GGA-PBEsol gives Ruddlesden-Popper Sr2HfO4 (stress-free) (remark: not checked against measurements) an energy relative to 1 perovskite SrHfO3 + 1 rock-salt SrO of 67.2 meV per formula unit.